Computed values

SrCaO2 (P4/mmm) by r²SCAN => magnetic moment 0.00 μ_B/atom
CdAg2SiTeSe3 (#8) by HSE => magnetic moment 0.00 μ_B/atom
TaTmSr2O6 (#14) by HSE (remark: 4f moments left out) => magnetic moment 0.00 μ_B/atom
Ir2B (#194) by rev-vdW-DF2 => magnetic moment 0.00 μ_B/atom
Sb4SiS7 (#164) by HSE06+D3 => magnetic moment 0.00 μ_B/atom
Ba4CaMn2MoO12 (R3m) by r2SCAN+U => magnetic moment 0.00 μ_B/atom
CdBeGe2Sb4 (#82) by r²SCAN => magnetic moment 0.00 μ_B/atom
AlGa2Fe6 (#12) by r²SCAN => magnetic moment 1.68 μ_B/atom
Nb3NiSe6 (#182) by r²SCAN => magnetic moment 0.00 μ_B/atom
In5KS8 (#8) by r2SCAN+rVV10 => magnetic moment 0.00 μ_B/atom
La4O4Se3 (#38) by r2SCAN+rVV10 => magnetic moment 0.00 μ_B/atom
Sn3TiBa4Si12O36 (#149) by r²SCAN => magnetic moment 0.00 μ_B/atom
VTi2O5 (#15) by r²SCAN => magnetic moment 0.00 μ_B/atom
PtIr2Sc4 (#166) by r²SCAN => magnetic moment 0.00 μ_B/atom
Cd2ZnSe2S (Imm2) by r2SCAN+rVV10 => magnetic moment 0.00 μ_B/atom
Ba2CdAs2 (Cmc21) by r²SCAN => magnetic moment 0.00 μ_B/atom